First-principles data

Q: What does DFT-HSE06 give for orthorhombic LaTeCl (Pnma, no. 62)?
A: The highest vibration at Γ, without the longitudinal shift, in HSE06 is 197 cm⁻¹, the scattering efficiency of the strongest Raman line above 50 cm⁻¹ in HSE06 is 348.2 10⁻⁹ per cm and steradian, the scattering efficiency of all the Raman lines above 50 cm⁻¹, longitudinal ones aside, in HSE06 is 1555.5 10⁻⁹ per cm and steradian and the share of the strongest Raman line in the spectrum's area, in HSE06 is 22 %.

Q: What does DFT-HSE06 give for tetragonal Ag₂SiP₂ (I4̄2d, no. 122)?
A: The highest vibration at Γ, without the longitudinal shift, in HSE06 is 520 cm⁻¹.

Q: What does DFT-HSE06 give for tetragonal CuCd₂GaS₄ (I4̄2m, no. 121)?
A: The highest vibration at Γ, without the longitudinal shift, in HSE06 is 335 cm⁻¹, the strength of the strongest infrared line in HSE06 is 663 km/mol per formula unit, the strength per volume of all the infrared lines in HSE06 is 12.17 km/mol per Å³, the share of the strongest infrared line in the strength of all, in HSE06 is 31 % and the frequency of the strongest infrared line in HSE06 is 256 cm⁻¹.

Task: estimate the DFT-HSE06 result for SrCdBiH (P4/nmm).
Answer: highest vibration at Γ, without the longitudinal shift, in HSE06 748 cm⁻¹, scattering efficiency of the strongest Raman line above 50 cm⁻¹ in HSE06 7354.9 10⁻⁹ per cm and steradian, scattering efficiency of all the Raman lines above 50 cm⁻¹, longitudinal ones aside, in HSE06 14562.7 10⁻⁹ per cm and steradian and share of the strongest Raman line in the spectrum's area, in HSE06 51 %

Q: What does DFT-HSE06 give for triclinic Li₅Mn₆O₁₂ (P1, no. 1)?
A: The highest vibration at Γ, without the longitudinal shift, in HSE06 is 662 cm⁻¹, the strength of the strongest infrared line in HSE06 is 4598 km/mol per formula unit, the strength per volume of all the infrared lines in HSE06 is 80.11 km/mol per Å³, the share of the strongest infrared line in the strength of all, in HSE06 is 26 % and the frequency of the strongest infrared line in HSE06 is 477 cm⁻¹.

Q: What does DFT-HSE06 give for GaAl4Sb5 (Imm2)?
A: The highest vibration at Γ, without the longitudinal shift, in HSE06 is 327 cm⁻¹, the scattering efficiency of the strongest Raman line between 150 and 450 cm⁻¹ in HSE06 is 550.1 10⁻⁹ per cm and steradian, the scattering efficiency of all the Raman lines between 150 and 450 cm⁻¹, longitudinal ones aside, in HSE06 is 2910.2 10⁻⁹ per cm and steradian, the share of the strongest Raman line between 150 and 450 cm⁻¹ in the spectrum's area, in HSE06 is 17 % and the strongest Raman line between 150 and 450 cm⁻¹ in HSE06 is 319 cm⁻¹.